CsCl-type uranium arsenide by PBEsol → cell parameter a 3.450 Å
MgYAu2 (space group Fm-3m), Ni substituting for Au, 1 in 16 by MACE-MPA-0 (machine-learned potential) → energy of substitution 1.19 eV